compound  system  functional  remark  smallest-magnitude principal value of the ⁷⁵As hyperfine tensor [MHz]  principal HFCC A(⁷⁵As), intermediate in magnitude [MHz]  largest-magnitude principal value of the ⁷⁵As hyperfine tensor [MHz]
GaAs  As(Ga)–Be(Ga) pair, charge 0, spin 1/2, about Cs symmetry, nucleus: As with 1 Be at 2.29 Å, 2 Ga at 2.47 Å and 1 As at 2.54 Å, 4.31 Å from the atom with the most spin  hybrid DFT (HSE06)  the isotropic part lacks core polarization; in a test radical the isotropic part was over 25% off the all-electron value  31.6  34.2  222